compound; symmetry; theory; strongest Raman line [cm-1]; strongest Raman line percent of area; strongest Raman line efficiency [×10⁻⁹ per cm per sr]; total Raman efficiency [×10⁻⁹ per cm per sr]; mean electronic permittivity
CaAl2SiO6; Cc, No. 9; r2SCAN; 666; 24; 15; 63; 3.00
ZrTiO4; I4_1/a, No. 88; r2SCAN; 330; 23; 400; 1800; 5.51
LaInTeO6; P-31c, No. 163; r2SCAN; 700; 44; 220; 490; 3.68
Mg4P6N12Se; I-43m, No. 217; r2SCAN; 706; 60; 61; 100; 3.75
CaScAlSiO6; C2; r2SCAN; 324; 12; 14; 120; 3.17
delafossite CuScO2; R-3m, No. 166; r2SCAN; 391; 56; 180; 330; 5.51
NaI3O8; P-4, No. 81; r2SCAN; 743; 27; 1100; 4000; 3.75
Mo3Se2S4; P-6m2, No. 187; r2SCAN+rVV10 and r2SCAN; 377; 39; 1800; 4600; 11.64
BiZnO3; R3, No. 146; r2SCAN; 579; 46; 9100; 20000; 6.46
Cu2Al2Se3S; C2, No. 5; r2SCAN; 247; 32; 940; 2900; 6.71
O1-NiO2; -; r2SCAN+U+rVV10 and r2SCAN+U and r2SCAN; 546; 51; 4500; 8900; 9.81
Li10B14O25Cl2; F23, No. 196; r2SCAN; 609; 30; 13; 43; 2.69